(11$\bar{2}$0) CuAgSr surface in P$\bar{6}$m2, 8.9 Å thick
functional: DFT (r2SCAN)
remark: doubtful
workfunction: 3.19 eV

TaMoReSe6 in Cm, sheet, 1 layer
functional: r²SCAN+D3(BJ)
ΔE$_{f}$: -0.64 eV per atom

LaZr2Ga2 in I4/mmm, (100) surface, 4.3 Å film
functional: DFT-PBEsol
workfunction: 3.41 eV

InCuAg$_{2}$S$_{4}$ in I$\bar{4}$
functional: PET-OMAD-S (machine-learned potential)
remark: without LO-TO splitting
highest-frequency Γ mode without LO–TO splitting: 308 cm⁻¹

YSc2Te4 in C2/m, (001) surface, 6.4 Å film
functional: DFT (LDA)
electronic DOS in a window of about ±0.2 eV centered on the Fermi energy: 0.606 states/eV per atom

PtHfSr$_{2}$O$_{6}$ in C2/m, O$_\text{i}^{×}$, 30-atom supercell, elemental reference states
functional: DFT-PBEsol
E$_{form}$: 1.32 eV

Ga$_{8}$Se$_{3}$S$_{5}$ in P3m1, Se$_\text{S}^{×}$ (site 3 of 5), 48-atom supercell, elemental reference states
functional: MACE-MPA-0+D3(BJ) (machine-learned potential)
E$_{form}$: 0.21 eV

AuZr$_{4}$Ge in P4/mcc, Bi$_\text{Ge}$, substitution level 1/4
functional: BEEF-vdW
remark: doubtful: it includes the strain energy of another functional's geometry
ΔE$_{sub}$: 1.67 eV

MgZn3O4 in I4/mmm, (100) surface, 6.4 Å film
functional: PBEsol+D3(BJ)
E$_{vac}$ − E$_{CBM}$: 3.41 eV

Cu$_{11}$NiLa in P$\bar{1}$, v$_\text{Cu}^{×}$ (next to 8 Cu and 2 Ni), 26-atom supercell
functional: DFT-PBEsol
electronic DOS in a window of about ±0.4 eV centered on the Fermi energy: 0.401 states/eV per atom

fluorite-type Al$_{2}$Pt, Au$_\text{Al}$, substitution level 1/16
functional: DFT-PBEsol
remark: doubtful
ΔE$_{sub}$: 1.39 eV

ZnNiPdSr in R3m
functional: DFT (r2SCAN)
ΔE$_{f}$: -0.37 eV per atom